Computed values

[DFT (PBEsol)] AuW₂ (No. 12): compression modulus = 256 GPa
[r2SCAN meta-GGA] InAsS₃Se (No. 1), with the lattice vectors of InPS₃Se: compression modulus = 25 GPa